Calculated properties

Ru11Rh3 [P3m1] by r2SCAN+SOC -> electronic DOS in a window of about ±0.4 eV centered on the Fermi energy 0.920 states/eV per atom
TaNbW2S8 [P-6m2], neutral W vacancy, 48-atom cell by optB88-vdW -> electronic DOS in a window of about ±0.4 eV centered on the Fermi energy 0.502 states/eV per atom
CuNi2Co [P4/mmm], neutral Ni on the Co site, 32-atom host supercell by DFT (PBEsol) -> electronic DOS in a window of about ±0.4 eV centered on the Fermi energy 1.012 states/eV per atom, spin polarization around the Fermi energy -55.77 %, total spin magnetic moment of the cell 20.74 μB, highest spin magnetic moment among all atomic sites 1.714 μB
Ni3IrSi4 [R3], Mn substituting for Ni, 1/12 substitution by r2SCAN+rVV10 -> electronic DOS in a window of about ±0.4 eV centered on the Fermi energy 0.291 states/eV per atom
Cu4AuHf [F-43m] by GAM -> electronic DOS in a window of about ±0.4 eV centered on the Fermi energy 0.401 states/eV per atom
TaCu3Zn2 [P4/mmm], neutral Zn vacancy, 24-atom cell by vdW-DF-C09 -> electronic DOS in a window of about ±0.4 eV centered on the Fermi energy 0.474 states/eV per atom
Sn4Cu3PdLa2 [C222], Al substituting for Sn (site 2 of 3), 1/12 substitution by DFT (r2SCAN) -> electronic DOS in a window of about ±0.4 eV centered on the Fermi energy 0.423 states/eV per atom
TaTi2Ge2 [P4/mbm] by AM05 -> electronic DOS in a window of about ±0.4 eV centered on the Fermi energy 0.501 states/eV per atom
ZnRu3Mn3P4 [P-6m2], Se substituting for P (9-fold site), 1/12 substitution by vdW-DF2 -> electronic DOS in a window of about ±0.4 eV centered on the Fermi energy 0.717 states/eV per atom, spin polarization around the Fermi energy -11.88 %, total spin magnetic moment of the cell 19.23 μB, highest spin magnetic moment among all atomic sites 2.212 μB
BiSc4Te2Se [I4/mmm] by SCAN -> electronic DOS in a window of about ±0.4 eV centered on the Fermi energy 0.626 states/eV per atom
ZnAg2AsSe2S2 [C2] by DFT (PBEsol) -> electronic DOS in a window of about ±0.4 eV centered on the Fermi energy 0.308 states/eV per atom, enthalpy of mixing ΔH_mix from the I-4 end members Ag2ZnAsS4 and Ag2ZnAsSe4 3.553 meV atom⁻¹
hP12-WB2 by HISS -> electronic DOS in a window of about ±0.4 eV centered on the Fermi energy 0.206 states/eV per atom
Ge4Si5C3 [P3m1] by HSEsol -> electronic DOS in a window of about ±0.4 eV centered on the Fermi energy 0.130 states/eV per atom
ZnAu7Sr2 [P-4m2], neutral Au-site vacancy (site 4 of 5), 30-atom host supercell by HSE12s -> electronic DOS in a window of about ±0.4 eV centered on the Fermi energy 0.338 states/eV per atom
1T-TiS2 [P-3m1], Ba substituting for Ti, 25% Ba by rVV10 -> electronic DOS in a window of about ±0.4 eV centered on the Fermi energy 0.229 states/eV per atom
Ta5BGe3 [P6_3/mcm] by DFT (r2SCAN) -> electronic DOS in a window of about ±0.4 eV centered on the Fermi energy 0.402 states/eV per atom
MnTa3 [Pm-3n] by HSE12s (remark: doubtful: the cells may be in different spin or electronic states, so their differences needn't come from the stated change) -> electronic DOS in a window of about ±0.4 eV centered on the Fermi energy 0.832 states/eV per atom
Zr3Nb2CN4 [Cm] by DFT (LDA) -> electronic DOS in a window of about ±0.4 eV centered on the Fermi energy 0.351 states/eV per atom
Al5W [P-1] by v2-sregTM -> electronic DOS in a window of about ±0.4 eV centered on the Fermi energy 0.262 states/eV per atom
SnGa4In3Ba2 [C222], Zn substituting for Ga (site 2 of 3), 1/12 substitution by DFT (PBEsol) -> electronic DOS in a window of about ±0.4 eV centered on the Fermi energy 0.314 states/eV per atom
GaHf3N2 [P6_3/mmc], Si substituting for Ga, with 12.5% silicon by r2SCAN+SOC -> electronic DOS in a window of about ±0.4 eV centered on the Fermi energy 0.311 states/eV per atom
Ta2W3S5Se5 [Cm] by rVV10 -> electronic DOS in a window of about ±0.4 eV centered on the Fermi energy 0.280 states/eV per atom
PdMn7N2 [P4/mmm], O substituting for N, 1/8 substitution by DFT (PBEsol) (remark: doubtful) -> electronic DOS in a window of about ±0.4 eV centered on the Fermi energy 0.969 states/eV per atom, spin polarization around the Fermi energy -19.12 %, total spin magnetic moment of the cell 26.04 μB, highest spin magnetic moment among all atomic sites 2.914 μB
TaMo2B2 [P4/mbm], Al substituting for B, 1 in 12 by DFT (LDA) -> electronic DOS in a window of about ±0.4 eV centered on the Fermi energy 0.451 states/eV per atom